compound, space group, system, theory, remark, result
Ta, #136, "Bᵢ defect, B at the most stable site, with 7 Ta neighbors, α-rhombohedral boron reference", r2SCAN meta-GGA, this method missed its lab check on heats of solution, solution energy without ZPE correction -0.43 eV
monoclinic HfO₂, #14, "(Sc_Hf + C_O) complex, charge 0, at a 3-fold site of O, C1 symmetry, local vibrational mode: the only one, mainly a stretch of O-C", RPBE at r2SCAN's lattice, "its lab check passed, but had no case like this", harmonic wavenumber ν̃ 1044 1/cm
α-cristobalite SiO₂(101) surface with 4.9 single silanol groups per nm², -, "O atom (in C6H16O4V; bonded to C and V; accepting an H bond from O; one of 2 alike) of the adsorbed product of the step O-VO(OiPr)2* + H2O → O-V(OH)2(OiPr)2* (earlier: VO(OiPr)3 binds at O-H and loses OiPr as iPrOH), surface coverage 0.61 nm⁻²", r2SCAN ΔSCF on r2SCAN+rVV10 geometries, "its lab check passed, but had no case like this; the product may have lower forms", "O 1s binding energy (referenced to the vacuum level of the adsorbate-free surface, calibrated to one measured line) 537.37 eV; binding energy offset of the oxygen 1s photoemission peak from the substrate's own peak -0.60 eV; O 1s initial-state shift vs. the substrate line 0.73 eV; final-state contribution to the O 1s core-level shift relative to the substrate peak -1.33 eV"
reactant adduct in the vapor-phase ligand-exchange step MoH₂(O)Cl₂ + BH₃ → MoH₃(O)Cl + BH₂Cl, -, spin-zero state, ωB97X-D3(BJ), -, ΔS with respect to the free reactants at 298 K and 1 bar -152.4 J/(mol K); internuclear distance R(Mo–B) of the additional bond between the two reactant fragments 2.16 Å; Mayer bond order of the additional Mo–B bond between the two reactants 0.65; internuclear distance R(Mo–H) of the additional bond between the two reactant fragments 2.17 Å; Mayer bond order of the additional Mo–H bond between the two reactants 0.15; internuclear distance R(H–B) of the additional bond between the two reactant fragments 1.35 Å
amorphous oxide with a metal composition of In:Ga:Zn = 3:1:2, -, "O atom (bonded to 2 In and 2 Zn; 3.91 Å from the defect) at interstitial H (charge +1; as a hydroxyl; nearest metals Zn at 2.4 Å, In at 2.5 Å, Zn at 2.7 Å, In at 2.8 Å and Ga at 2.8 Å)", r2SCAN meta-GGA, such values missed their lab check; a learned potential made the glass, ¹⁷O quadrupole coupling C_Q (eQV_zz/h) 1.48 MHz; EFG asymmetry parameter η 0.15
cleavage of one I atom from adsorbed SiI₃N(CH₃)₂ to form SiI₂N(CH₃)₂* and I* on the Sc/Si termination of ScSi(010) (axes chosen so that c < a < b), -, -, harmonic transition-state theory on r2SCAN+rVV10//rev-vdW-DF2, "the same calculation in rev-vdW-DF2 missed its lab check on barriers; it probably has a faster way to split; no saddle, as the path falls straight to the products; a reactant or product has no intact minimum", "log10(k_rev/s⁻¹) at 300 °C, per site at unit coverages -19.8"
bulk InSb (F-43m) in which 6.25% of the antimony sites are occupied by selenium (impurity density 9.0×10²⁰ cm⁻³), -, "periodic dopant array, charge state q = 0, cell fixed to the undoped r2SCAN+rVV10 lattice, no SOC", HSE06 on r2SCAN geometries, not checked against measurements, "EF relative to the CB edge (undoped host, rigid bands, equal number of added electrons) 1.124 eV; D(EF) for rigid bands of the pure host at matched electron density 3.9e+21 per eV per cm³"
4H-SiC(0001̄) surface with each topmost C atom terminated by one H atom, -, "etch step (*Si)3CH + NF2(g) → (*Si)3C• + NHF2(g) (NF2• taking H), supercell cross-section 0.98 nm²", HSE06-D3(BJ)//r2SCAN+rVV10, this method missed its lab check on barriers; its electronic state is in doubt; on the hexagonally stacked one of this polytype's two terraces; semilocal DFT tends to lower or remove radicals' barriers, "activation energy from the adsorbed state 0.89 eV; maximum energy increase from any state to any later state along the reaction path, counting desorption 1.27 eV"
the reaction Ni(tmeda)Cl* + Al(CH3)3Cl* → Ni(tmeda)(CH3)Cl* + Al(CH3)2Cl* on Al-terminated NiAl(100), -, tmeda: tetramethylethylenediamine, RPBE//rev-vdW-DF2, "a bond is so stretched that an adsorbate may be little more than its pieces; close to its periodic image, so may depend on the cell's size; the barrier may be far too high, as the path may not begin at the reactant's lowest pose; only an estimate, as no saddle converged", activation barrier from reactants adsorbed at infinite separation 1.06 eV
the second transition state in the aqueous oxidation of the Si-Si bond of SiH(NH2)2-SiH3 (a cluster model of silicon-rich nitride) by peracetic acid, -, "3 further explicit waters, etchant at 1 mol/L, multistep oxidation; at this point: 2 Si-O bonds form, Si-Si breaks and O-O breaks", ωB97M-V/SMD//B3LYP-D4, -, bond order (Wiberg) of the Si–Si linkage to the departing fragment 0.70; intrinsic atomic orbital partial charge on the central silicon atom 1.22 e; charge of the departing Si atom in the intrinsic atomic orbital basis 0.36 e; forming-bond Si–O Wiberg index 0.06
gaseous V(NEtMe)3, -, name: tris(ethylmethylamido)vanadium, G0W0@ωB97X-D3(BJ)//ωB97X-D3(BJ), not checked against measurements, "binding energy of occupied level 7, counted from the highest, with levels of like energy grouped 8.4 eV; binding energy of occupied level 8, counted from the highest, with levels of like energy grouped 10.6 eV; binding energy of occupied level 9, counted from the highest, with levels of like energy grouped 10.8 eV; binding energy of occupied level 10, counted from the highest, with levels of like energy grouped 11.1 eV; binding energy of occupied level 11, counted from the highest, with levels of like energy grouped 11.2 eV; binding energy of occupied level 12, counted from the highest, with levels of like energy grouped 12.3 eV"
a single Cu adatom on Al(111) with Zn in a quarter of its top layer, -, -, r2SCAN+rVV10, the added element's arrangement is assumed, energy change on exchange with a surface atom -0.572 eV
monoclinic ZrO₂, -, "(Si_Zr + Al_Zr) complex, charge 0, spin 1/2, about C1 symmetry, nucleus: Zr with 7 O at 2.07 to 2.22 Å, 2.22 Å from the atom with the most spin", HSE06 hybrid DFT, "a lower, rearranged state exists; the isotropic part is numerically unsure by about 3 MHz; the isotropic part lacks core polarization", ⁹¹Zr isotropic hyperfine coupling constant 11.4 MHz
gas-phase abstraction TS connecting the reactants Nb(CH₃)₃Cl₂ + CH₃ to the products Nb(CH₂)(CH₃)₂Cl₂ + CH₄, -, doublet pathway, ωB97X-D3(BJ), -, breaking carbon–hydrogen bond distance 1.27 Å; MBO(C–H) for the breaking bond 0.54; length of the developing carbon–hydrogen bond 1.41 Å; forming-bond C-H Mayer BO 0.49
α-Al₂O₃, -, "(La_Al + Hf_Al) complex, minimum-energy configuration at every charge state", r2SCAN meta-GGA, not checked against measurements, "relaxation volume ΔV_rel of the +1 charge state, Fermi energy at the valence band edge 28.8 Å3; relaxation volume in charge state +1 with the Fermi level at the conduction band minimum 36.7 Å3; dE_f/dε_∥ ((001) biaxial strain, tension positive, charge state +1, EF = E_VBM) -815 meV/%; dE_f/dε (uniaxial stress ∥ [100], tensile ε > 0, q = +1, EF = E_VBM) -288 meV/%"
bare Cu(100) substrate, -, "ordered monolayer of the carboxylic acid C13H23F3O2 (R-COOH → RCOO* + ½ H2, R = 12,12,12-trifluorododecyl), molecules packed at 4.51 per nm², 2 to a cell", optB88-vdW on rev-vdW-DF2 geometries, not checked against measurements; noisy by about 0.05 eV, work function of the bare surface 4.85 eV